r2SCAN meta-GGA predicts that phosphorus at a Σ3 (110) twist grain boundary in body-centered cubic molybdenum (1.19 solute atoms per nm²) (remark: this method missed its lab check) has an energy change on moving the solute from its most stable bulk Mo site to the most stable segregation site (negative if bound) of -0.43 eV.